Formula, Space group, Case, Method, Remark, Result
low quartz (silica), -, "complex formed by substitutional S on the O site and substitutional C on the Si site (SO–CSi), charge +1, spin 1/2, about C1 symmetry, nucleus: O with 2 Si at 1.61 Å, 2.88 Å from the atom with the most spin", r2SCAN on HSE06 geometries, in a test radical the isotropic part was over 25% off the all-electron value, "isotropic part of the ¹⁷O hyperfine tensor -10.5 MHz; axial component of the ¹⁷O hyperfine tensor, (A∥ − A_iso)/2 -6.61 MHz"
zinc-blende gallium arsenide, No. 216, "substitutional Au on the Ga site (AuGa), charge +1, spin 3/2, about C3v symmetry, nucleus: Ga with 4 As at 2.45 to 2.47 Å, 4.04 Å from the atom with the most spin, mean of 3 alike", hybrid DFT (HSE06), the ground state is unsure, Voronoi spin population of the atom 0.019 electrons; s-orbital spin population in the atom's PAW sphere -0.002 electrons; net p-electron spin within the atom's projector augmented-wave sphere 0.009 electrons; d-projected spin magnetization within the atom's PAW sphere 0.009 electrons
aqueous-phase Zr–O bond scission in the ZrO2 cluster model Zr(OH)3-OZr(OH)3 by HO2⁻ without O–O cleavage in the anion, -, "pathway other than the lowest located, new ligand first coordinates at the metal center, 3 additional waters treated explicitly, 1 molar etchant", r2SCAN-D4/SMD//B3LYP-D4, "this method missed its lab check; the metal has fewer neighbors than in many solids, so may react far more easily than its film; the metal may hold too few waters; ωB97M-V's barriers on metals are below measured ones; forms with a further bridge, which can be much lower, were left out", Δ‡G at 25 °C (greatest increase from the reactants or any preceding local minimum) 34.4 kJ mol⁻¹
2H-tungsten diselenide, No. 194, "complex formed by H at an interstitial site and substitutional Ta on the W site (H_i–Ta_W), 2H phase, at the experimental lattice parameters, q = 0", DFT (r2SCAN), "such values missed their lab check, which had only other elements", "initial-state Se 3d core-level binding-energy shift relative to the perfect crystal, averaged over 4 atoms 2.4 Å from the defect center -0.14 eV; initial-state W 4f core-level binding-energy shift relative to the perfect crystal, averaged over 2 atoms 2.5 Å from the defect center 0.30 eV; initial-state Se 3d core-level binding-energy shift relative to the perfect crystal, averaged over 2 atoms 3.3 Å from the defect center 0.14 eV; initial-state Se 3d core-level binding-energy shift relative to the perfect crystal, averaged over 2 atoms 3.4 Å from the defect center -0.24 eV; initial-state W 4f core-level binding-energy shift relative to the perfect crystal, averaged over 2 atoms 3.4 Å from the defect center -0.06 eV; initial-state W 4f core-level binding-energy shift relative to the perfect crystal, averaged over 2 atoms 4.2 Å from the defect center -0.11 eV"
gas-phase dissociative ionization e⁻ + Mo(vtms)(CO)4 → Mo(CO)4 + SiMe3(vinyl)⁺ + 2 e⁻, -, vtms: vinyltrimethylsilane, PBE0-D3(BJ)//ωB97X-D3(BJ), not checked against measurements; a structure keeps a stray imaginary mode, 0 K thermochemical limit for the reaction 10.51 eV
H/Ge(100)-(2×1) at 1 ML coverage (one H on each dimerized Ge), -, "band of the C-C stretch of CH3 bonded to C (mixed with the rock of CH3 bonded to C; N-C stretch of CH2 bonded to C and N; the lower in wavenumber of 2 such; 3 modes per cell) at the reacting site after the step Ge-H* + Hf(NEtMe)4 → Ge-Hf(NEtMe)3* + HNEtMe, simulation cell of 1.3 nm²", DFT (PBEsol), the product may have lower forms, avg. bond length (stretching bonds) 1.519 Å
hexagonal lanthanum oxide, No. 164, "complex formed by a vacancy on the O sublattice and substitutional F on the O site (VO–FO), charge -1, spin 1, on the O site with 6 La at a mean 2.73 Å and the O site with 4 La at a mean 2.39 Å, about Cs symmetry, nucleus: F with 6 La at 2.67 to 2.95 Å and 3 O at 2.96 to 3.06 Å, part of the defect, 4.91 Å from the atom with the most spin", hybrid DFT (HSE06), in a test radical the isotropic part was over 25% off the all-electron value, smallest-magnitude ¹⁹F HFC tensor principal component 30.1 MHz; ¹⁹F hyperfine A-tensor eigenvalue with the second-largest absolute value 32.2 MHz; ¹⁹F hyperfine A-tensor eigenvalue with the largest absolute value 48.7 MHz; core contribution to the ¹⁹F Fermi-contact hyperfine coupling -2.67 MHz
amorphous In-Ga-O with In:Ga = 2:1, -, "O atom (neighbours Ga at 1.86 Å (which has 4 O), In at 2.16 Å (6 O), In at 2.16 Å (6 O)), quenched sample #1, defects: none, rearranged to lower energy, broadening: 1 eV, energy calibration: measured ZnO peak", r2SCAN with half a core hole, not checked against measurements; a learned potential made the glass, "O K-edge XANES peak height (absolute cross section, peak 1 of 5) 1.13 Mb; peak absorption cross section at the oxygen K edge (2nd peak out of 5) 0.74 Mb; absolute height of the 3rd of 5 oxygen K-edge absorption peaks 0.97 Mb; σ_peak (O K-edge, peak 4 of 5) 0.61 Mb; σ_peak (O K-edge, peak 5 of 5) 0.59 Mb"